Computed values

Formula, Space group, Theory, Volume [Å3/atom]
NbMoO2F6, C2, r2SCAN+U+rVV10, 12.6
GaSiSe, "R3̄m, #166", r2SCAN+rVV10, 23.2